He trapped at a vacancy of Al in tetragonal AlTiN2 (I4_1/amd) (He next to 6 N and 4 Al, one Ti atom moved from its own site to a site of Al) was studied in r²SCAN, where its closest He-N contact equals 2.17 Å, its closest He-Al contact equals 2.81 Å and its distance from He to the nearest ideal Ti lattice site (vacant) equals 0.00 Å.